hybrid DFT (HSE06) gives the Rh_In defect in Ni3Sn-type Ni3In (substitution level 1/6) (remark: doubtful: it includes the strain energy of another functional's geometry) a substitutional energy of 0.37 eV.
DFT-LDA predicts that the MoIr3(10-10) surface in P6_3/mmc (thickness t = 14.2 Å) has a workfunction of 4.83 eV.
optB88-vdW predicts that the LaY4P5(010) surface in Immm (thickness t = 11.4 Å) (remark: doubtful: it includes the strain energy of another functional's geometry) has a specific surface energy of 0.92 J/m^2.
PBEsol+DMFT predicts that MgZrNi2Bi2 in I-42d has a maximum long-time d-shell magnetic moment in the paramagnetic phase of 0.015 μ_B.
DFT (PBEsol) predicts that V2Ni9Ga in P4/mmm has an electronic DOS in a window of about ±0.4 eV centered on the Fermi energy of 1.035 states/eV per atom and an electron spin polarization in an energy window around EF of 7.25 %.
HSE12s predicts that La4PAs3 in Cmmm has a calculated energy band gap of 0.00 eV.
DFT (PBEsol) predicts that the (001) surface of V2Pt in Fmmm (5.9 Å film) has a workfunction of 4.99 eV.
DFT (PBEsol) predicts that MgSc4Al5 in P4/mmm has a bulk modulus B0 of 74 GPa.
As measured, VMoO5 (P4/n) has an optical gap of 0.9 eV (direct allowed extrapolation, lower of two edges, photoacoustic spectroscopy). PBEsol+DMFT gives vanadyl molybdate in Cm a calculated energy band gap of 0.00 eV.
BEEF-vdW predicts that K2RbAuBr2 in Imm2 has a volume per atom of 41.9 A^3/atom.
hybrid DFT (HSE06) predicts that the Ca4YSe5(001) surface in I4/mmm (thickness t = 14.6 Å) has an electronic DOS in a window of about ±0.2 eV centered on the Fermi energy of 0.141 states/eV per atom.
hybrid DFT (HSE06) gives the CoNiGe(100) surface in Pmc2_1 (thickness t = 9.4 Å) (remark: doubtful: it includes the strain energy of another functional's geometry) a specific surface energy of -0.07 J/m^2.